DFT results

Task: estimate the rev-vdW-DF2 result for the reaction Ti(CH3NCH2)(N(CH3)2)3* → Ti(N(CH3)2)3* + CH3NCH2* on Si-terminated TiSi(210) (axes b < c < a) (remark: the barrier may be too low, as DFT didn't follow the whole path).
Answer: length of the breaking Ti-N bond in the transition state 3.08 Å, transition-state imaginary-mode wavenumber with immobile slab atoms, sign dropped 90 cm⁻¹, net atomic Bader charges summed over the adsorbate in the transition state -0.42 e and zero-point vibrational energy correction to the forward reaction barrier -0.03 eV

Task: estimate the r2SCAN result for a nearest-neighbor V(O)–C(O) pair in monoclinic HfO₂ (defect charge 0, O sites with CN = 3 (host O–Hf 2.04–2.14 Å) and CN = 4 (host O–Hf 2.14–2.25 Å)).
Answer: ⟨q_Bader⟩ over 2 Hf atoms at 1.9 Å from the defect centre 2.45 e, Bader charge on a single Hf atom at 2.7 Å from the defect centre 2.56 e, ⟨q_Bader⟩ over 2 O atoms at 2.7 Å from the defect centre -1.33 e, ⟨q_Bader⟩ over 3 O atoms at 2.9 Å from the defect centre -1.33 e, ⟨q_Bader⟩ over 2 O atoms at 3.0 Å from the defect centre -1.33 e and Bader charge on a single Hf atom at 3.1 Å from the defect centre 2.56 e

Task: estimate the r²SCAN on HSE06 geometries result for F on O's site next to N on O's site in bixbyite In2O3 [Ia-3] (charge +1, spin 1/2, about C1 symmetry).
Answer: net unpaired spin on all fluorine atoms combined 0.01 electrons, net unpaired spin on all indium atoms combined -0.01 electrons, net unpaired spin on all nitrogen atoms combined 0.84 electrons and net unpaired spin on all oxygen atoms combined 0.16 electrons

Q: What does scalar-relativistic r²SCAN give for a pair of neutral Al and Ru atoms in vacuum (pair potential normalized to the Coulomb repulsion of the bare nuclei, lowest electronic state obtained) (remark: not checked against measurements)?
A: The screening function at r = 1.1 Å is 0.00789, the screening function at r = 1.2 Å is 0.00536, the screening function at r = 1.3 Å is 0.00360, the screening function at r = 1.4 Å is 0.00229, the screening function at r = 1.5 Å is 0.00136 and the screening function at r = 1.6 Å is 0.000690.